First-principles data

We ran r²SCAN on tetragonal PbPr2S4 [I-42d] and found that its electron-phonon coupling λ with 0.1 electrons per atom in r2SCAN is 1.33, its logarithmic mean energy of the phonons that couple with 0.1 electrons per atom in r2SCAN is 8.0 meV, its superconducting temperature by anisotropic theory with 0.1 electrons per atom in r2SCAN is 10.0 K and its superconducting temperature with 0.1 electrons per atom in r2SCAN is 9.8 K.
When rhombohedral Al4C3 [R-3m] is calculated with r²SCAN, the electron-phonon coupling λ with 0.1 electrons per atom in r2SCAN is 2.48, the logarithmic mean energy of the phonons that couple with 0.1 electrons per atom in r2SCAN is 19.7 meV, the superconducting temperature by anisotropic theory with 0.1 electrons per atom in r2SCAN is 48.1 K and the superconducting temperature with 0.1 electrons per atom in r2SCAN is 48.3 K.
We ran r²SCAN on orthorhombic PdS2 and found that its electron-phonon coupling λ with 0.1 electrons per atom in r2SCAN is 0.50, its logarithmic mean energy of the phonons that couple with 0.1 electrons per atom in r2SCAN is 18.8 meV, its superconducting temperature by anisotropic theory with 0.1 electrons per atom in r2SCAN is 2.4 K and its superconducting temperature with 0.1 electrons per atom in r2SCAN is 2.2 K.
We ran r²SCAN on orthorhombic MgCd2Se2S [Cmc2_1] and found that its electron-phonon coupling λ with 0.1 electrons per atom in r2SCAN is 1.59, its logarithmic mean energy of the phonons that couple with 0.1 electrons per atom in r2SCAN is 5.6 meV, its superconducting temperature by anisotropic theory with 0.1 electrons per atom in r2SCAN is 9.0 K and its superconducting temperature with 0.1 electrons per atom in r2SCAN is 8.7 K.
We ran r²SCAN on CuPt-ordered Ga0.5Al0.5As and found that its electron-phonon coupling λ with 0.1 electrons per atom in r2SCAN is 0.50, its logarithmic mean energy of the phonons that couple with 0.1 electrons per atom in r2SCAN is 12.1 meV, its superconducting temperature by anisotropic theory with 0.1 electrons per atom in r2SCAN is 1.4 K and its superconducting temperature with 0.1 electrons per atom in r2SCAN is 1.4 K.
We ran r²SCAN on trigonal SiSe2 [P-3m1] and found that its electron-phonon coupling λ with 0.1 electrons per atom in r2SCAN is 0.39, its logarithmic mean energy of the phonons that couple with 0.1 electrons per atom in r2SCAN is 17.1 meV, its superconducting temperature by anisotropic theory with 0.1 electrons per atom in r2SCAN is 0.6 K and its superconducting temperature with 0.1 electrons per atom in r2SCAN is 0.6 K.